Computed values

Crystal	Symmetry	Case	Functional	Remark	Result
Ir (iridium)	Fm3̄m	ledge along [001] on the (110)-oriented surface, unreconstructed, one layer high	LDA on rescaled PBEsol geometries	the same calculation in r2SCAN+rVV10 missed its lab check; not converged with the slab's thickness or the k-mesh	E_step per unit length (extrapolated to L → ∞ from terrace widths L = 4.1–14.9 Å) 79.4 meV/Å
Os (osmium)	P6₃/mmc	freestanding 0.65-nm-thick (0001)-oriented thin film, 3 atomic layers, with 7.7 Cl atoms/nm² adsorbed in an ordered layer on the top face, 300 K, current along [11-20]	PBEsol + non-self-consistent spin-orbit coupling on rescaled r2SCAN geometries	not checked against measurements; the adsorbed atoms are so close that they probably repel and overlap	width-normalized ballistic conductance 8.52 G₀/nm; specific ballistic conductance G_b/A 1.02 ×10¹⁵ S/m²; area-normalized ballistic conductance relative to bulk 0.906; σ/σ_bulk (same constant τ) 0.697; ballistic conductance relative to the clean film along the same crystal direction 0.702
homogeneous gas reaction in which Ti(CH₃)₂I₂ and Al(CH₃)₃ swap ligands to yield Ti(CH₃)₃I and Al(CH₃)₂I	-	-	ωB97M-V//ωB97X-D3(BJ)	not checked against measurements	ΔH_r(T = 298 K) 12.5 kJ mol⁻¹; Gibbs free energy of reaction at 100 °C and 1 bar 6.4 kJ mol⁻¹; Gibbs free energy of reaction at 200 °C and 1 bar 4.8 kJ mol⁻¹; Gibbs free energy of reaction at 300 °C and 1 bar 3.2 kJ mol⁻¹; Gibbs free energy of reaction at 400 °C and 1 bar 1.6 kJ mol⁻¹
a-InGaO (In:Ga = 1:5)	-	O atom (bonded to 3 Ga; 2.95 Å from the defect) at an O vacancy holding two H (charge 0; as two H on metals; the missing O was bonded to 3 Ga; nearest metals Ga at 1.9 Å, Ga at 2.0 Å, Ga at 2.1 Å, Ga at 3.7 Å and Ga at 3.9 Å)	r2SCAN	such values missed their lab check; a learned potential made the glass	nuclear quadrupole coupling constant C_Q of ¹⁷O 6.84 MHz; quadrupole asymmetry parameter η 0.15
Al(acac)I2 adsorbed on Al/Cu-terminated θ-CuAl2(101)	-	acac: acetylacetonate	detailed balance with unit sticking on rev-vdW-DF2	this method missed its lab check on binding energies; some starts fell apart, so it may be short-lived	log10 k_des(200 °C) in s⁻¹ 7.9; log10 k_des(300 °C) in s⁻¹ 10.0; log10 k_des(400 °C) in s⁻¹ 11.4
gaseous La(NH2)(NEtMe)	-	name: amido(ethylmethylamido)lanthanum	ωB97M-V//ωB97X-D3(BJ)	not checked against measurements	adiabatic IP 4.58 eV
(0001) face of ruthenium with 25% of its hcp hollows filled by oxygen in a 2×2 superstructure	-	Ru atom (bonded to H and 5 C, and to O and 3 Ru of the surface) of intact adsorbed (benzene)(1,3-cyclohexadiene)ruthenium, coverage 0.99 per nm²	RPBE ΔSCF on r2SCAN+rVV10 geometries	not checked against measurements; partly dissociated, with a bond stretched by over 18%; at best metastable, as a reacted form is lower; less sure for a transition metal in a compound	core-level Ru 3d5/2 binding-energy shift (relative to Ru bonded to 10 C in gaseous Ru(C6H6)(chd), after adding the adsorbate-free surface's work function) -0.58 eV
amorphous HfO2 with 6.7 OH per nm²	-	N atom (in C6H19AlN3; bonded to H, 2 C and Al; donating an H bond to O) of reacted Al(NMe2)3 (turned into C6H19AlN3 (with H from the slab, on Hf and O)), coverage 0.84 per nm²	HSE06 ΔSCF on r2SCAN+rVV10 geometries	its lab check passed, but had no case like this; one small patch, and a learned potential made the glass; other products may be lower	binding energy E_b of the nitrogen 1s level with respect to the vacuum level of the surface without adsorbates (calibrated to one measured line) 405.43 eV
dissociation RuCl₄* → RuCl₃* + Cl* on the mixed Ru/Si-terminated RuSi(110) surface (CsCl structure) precovered with 4.1 N(CH₃)₂ per nm²	-	0.97 nm² cell	rev-vdW-DF2	this method missed its lab check on clean surfaces' barriers; the surface itself rearranges; the layer rearranges into a higher form than its reference, and a lower one may exist; an adsorbed state may be short-lived; the saddle has no imaginary mode on a rigid slab	barrier height from the adsorbed reactant to the transition state 0.44 eV
amorphous In₂O₃ (a-In₂O₃)	-	In atom (bonded to 6 O; 3.44 Å from the defect) at an O vacancy holding one H (charge +1; as H on metal; the missing O was bonded to 3 In; nearest metals In at 2.1 Å, In at 2.2 Å, In at 2.3 Å, In at 3.1 Å and In at 3.2 Å)	HSE06 on r2SCAN geometries	such values missed their lab check, which had only other elements; a learned potential made the glass	¹¹⁵In nuclear quadrupole coupling constant (C_Q) -215 MHz
the second intermediate in the aqueous cleavage of the Si-O bond of Si(OH)F2-OH by water (helped by H3PO4)	-	3 further explicit waters, etchant at 1 mol/L, associative path; at this point: adduct	B3LYP-D4/C-PCM	a structure keeps a stray imaginary mode	Si-O bond distance (bond to the leaving group) 1.662 Å
reaction Si(OH)₃-OGa(OH)₂(H₂O) + HF (aqueous Si–O cleavage, Ga silicate cluster model)	-	3 further explicit waters, etchant at 1 mol/L, an alternative to the lowest path found, associative path	r2SCAN-D4/SMD//B3LYP-D4	this method missed its lab check; the metal has fewer neighbors than in many solids, so may react far more easily than its film; the metal may hold too few waters; forms with a further bridge, which can be much lower, were left out	ΔG‡ at 25 °C (maximum rise in G from the reactants or any prior minimum) 61.4 kJ mol⁻¹